Calculated properties

crystal	theory	remark	unrelaxed work of separation [J/m²]	spacing [Å]	work function of the contact [eV]	change of vacuum level on adding the sheet [eV]
ML MoSSe (S side down)/Tl(0001)	r2SCAN+rVV10	-	0.515	3.038	3.582	0.310
ML PbI₂/Sb(0001)	r2SCAN+rVV10	-	0.174	3.625	4.351	-0.122
monolayer PtSe2 on Ti(10-11)	r2SCAN+rVV10	the sheet didn't stay whole	5.696	1.467	4.236	0.904
ML MoTe₂/Pd(111)	r2SCAN+rVV10	-	1.590	2.431	5.374	-0.857